DFT results

With HSE06 + SOC, we obtain for holes in RhAs3 (space group Im-3) a Seebeck coefficient at 600 K (doping 1e+18 per cm³) of 58 μV/K and a Seebeck coefficient at 600 K (doping 1e+19 per cm³) of 83 μV/K.
With HSE, we obtain for Ba2GdMoO6 (space group C2/m) an electronic permittivity of 4.63, a refractive index of 2.15, a birefringence of 0.021, a reflectance below the gap of 0.133 and an electronic polarisability of 19.8 Å³ per formula unit.